When CaAg2Ga in R-3m is calculated with DFT (r2SCAN), the unscreened plasma energy of free electrons is 6.11 eV, the least unscreened plasma energy over polarisations is 4.91 eV, the lowest plasmon is 8.73 eV, the plasmonic quality −ε1/ε2 at 633 nm is 2.2, the sunlight absorbed by an opaque piece is 27 % and the daylight through a 10 nm film is 59 %.